Simulation summary

Task: estimate the HSE06 result for tetragonal Cs4VSe4 [P42/nmc, no. 137].
Answer: computed least direct gap 1.95 eV and computed band gap with spin-orbit coupling 1.79 eV